Simulation summary

Crystal  Symmetry  Theory  Result
FeBiTl$_2$O$_6$  C2/c  r2SCAN+U shifted to the HSE06 gap  refractive index at 589 nm (at 29° from a) 2.66; refractive index at 589 nm (at 34° from c) 2.82; refractive index at 589 nm (along b) 2.91
PtP$_2$O$_6$  Pmna  r2SCAN shifted to the HSE06 gap  refractive index at 589 nm (along a) 1.76; refractive index at 589 nm (along b) 1.76; refractive index at 589 nm (along c) 1.69
K$_5$RbO$_3$  C2/m  r2SCAN+rVV10 shifted to the HSE06 gap  refractive index at 589 nm (at 47° from a) 1.83; refractive index at 589 nm (along b) 2.05; refractive index at 589 nm (at 27° from c) 2.06
Tm$_2$CuS$_2$O$_{14}$Te$_2$  P-1  r2SCAN shifted to the HSE06 gap  refractive index at 589 nm (at 34° from c) 1.74; refractive index at 589 nm (at 55° from b) 1.81; refractive index at 589 nm (at 6° from a) 1.83